Simulation summary

gaseous Y(OH)(OiPr)2⁻, doublet, anion of: hydroxodiisopropoxoyttrium | ωB97X-D3(BJ) | shortest center-to-ligand Y-O distance: 2.066 Å | longest Y(center)–O(ligand) distance: 2.071 Å | minimum O-Y-O angle: 108 degrees | maximum bond angle θ(O-Y-O): 111 degrees